| Formula | Space group | Case | Theory | Remark | E<sub>form</sub> [eV] |
|---|---|---|---|---|---|
| ordered Sr<sub>0.25</sub>Ca<sub>0.75</sub>Zn<sub>2</sub> | #156 | neutral missing Zn atom (VZn) (site 1 of 4), 36-atom cell, chemical potentials of the pure elements | r²SCAN | - | 1.6 |
| WVS2Se2 | P1, No. 1 | neutral vacancy on the vanadium sublattice (v_V) (next to 1 S and 5 Se), 24-atom cell, from the pure elements | PET-OMAD-S (machine-learned potential) | doubtful: it includes the strain energy of another functional's geometry | 5.1 |
| Sr<sub>4</sub>Zr<sub>4</sub>O<sub>11</sub> | #1 | neutral missing Zr atom (VZr) (site 3 of 4), 38-atom cell, chemical potentials of the pure elements | HSE06 | - | 1.7 |
| SrRh<sub>2</sub>Sn<sub>2</sub> | #129 | neutral missing Rh atom (VRh) (5-fold site), 30-atom cell, chemical potentials of the pure elements | r²SCAN | - | 1.2 |
| ordered Cd<sub>0.625</sub>Zn<sub>0.375</sub>Se<sub>0.25</sub>Te<sub>0.75</sub> | #160 | neutral missing Zn atom (VZn) (next to 3 Se and 1 Te), 48-atom cell, chemical potentials of the pure elements | r²SCAN | - | 2.7 |
| Sr<sub>2</sub>LaCoMnO<sub>7</sub> | #107 | neutral missing Sr atom (VSr) (9-fold site), 48-atom cell, chemical potentials of the pure elements | r²SCAN | doubtful: the cell isn't fully relaxed | 7.1 |
| LiHg<sub>2</sub>AlSe<sub>4</sub> | #82 | neutral Hg on the Li site (HgLi), 40-atom cell, chemical potentials of the pure elements | HSE06 | doubtful: it includes the strain energy of another functional's geometry | 2.9 |
| La<sub>2</sub>Pt<sub>3</sub>InGe<sub>4</sub> | #115 | neutral La on the Pt site (LaPt) (4-fold site), 30-atom cell, chemical potentials of the pure elements | r²SCAN | doubtful: the cell, or its vacuum, may be too small for this result | 2.3 |
| NbSe<sub>2</sub>I<sub>2</sub> | - | neutral missing Se atom (VSe) (site 1 of 2) in a sheet, 30-atom cell, chemical potentials of the pure elements | MACE-MPA-0+D3(BJ) (machine-learned potential) | - | 0.7 |
| CsLaCdTe<sub>3</sub> | #63 | neutral missing La atom (VLa), 36-atom cell, chemical potentials of the pure elements | rSCAN | doubtful: it includes the strain energy of another functional's geometry | 7.3 |
| YIn<sub>6</sub>GaN<sub>8</sub> | #111 | neutral missing N atom (VN) (next to 3 In and 1 Y), 32-atom cell, chemical potentials of the pure elements | HSE06 | doubtful: it includes the strain energy of another functional's geometry | 1.8 |
| Ti<sub>2</sub>Ge | #129 | neutral missing Ti atom (VTi) (8-fold site), Ti-rich limit, 24-atom supercell | PBEsol | - | 1.7 |